Q: What does r2SCAN + T-matrix give for gallium at the carbon position in 4H-CSi (4H, C(h) site, charge state +1, 2 unpaired electrons) (remark: not checked against measurements; the defect's scattering is probably a little low; a weak resonance can come from the cell's size; leaves out scattering by the defect's spin or reorientation)?
A: The ν_res for phonon scattering is 4.2 THz.

Q: What does r2SCAN + T-matrix give for an interstitial iron atom in cubic diamond (C) (neutral defect with 2 unpaired electrons) (remark: not checked against measurements; leaves out scattering by the defect's spin or reorientation)?
A: The ν_res for phonon scattering is 7.3 THz.